First-principles data

diamond cubic Si, hydrogen interstitial adjacent to silver on a lattice site, charge -1, spin 1/2, about Cs symmetry, nucleus: Si with 3 Si at 2.31 to 2.32 Å and 1 Ag at 2.36 Å, 4.08 Å from the atom with the most spin; r²SCAN on HSE06 geometries (remark: not fully relaxed); Voronoi spin population of the atom: 0.007 electrons
4H-SiC, iron interstitial, 4H polytype, charge -1, spin 1/2, about C1 symmetry, nucleus: Si with 4 C at 1.78 to 1.90 Å, 3.8 Å from the atom with the most spin; DD-PBE0 on HSE06 geometries; Voronoi spin population of the atom: 0.001 electrons
α-quartz SiO2, substitutional vanadium impurity at the silicon site, charge -1, spin 1, about C2 symmetry, nucleus: Si with 4 O at 1.58 to 1.63 Å, 3.16 Å from the atom with the most spin, mean of 2 alike, the higher in isotropic coupling's size of 2 such; r²SCAN on HSE06 geometries; Voronoi spin population of the atom: 0.005 electrons
monoclinic HfO2 (space group P2_1/c), substitutional cobalt impurity at the hafnium site, charge -1, spin 2, about C1 symmetry, nucleus: Hf with 7 O at 2.04 to 2.26 Å, 3.81 Å from the atom with the most spin; DFT-HSE06; Voronoi spin population of the atom: 0.008 electrons; PAW-sphere s spin population of the atom: 0.001 electrons; p-orbital spin population in the atom's PAW sphere: 0.001 electrons; d-orbital spin population in the atom's PAW sphere: 0.007 electrons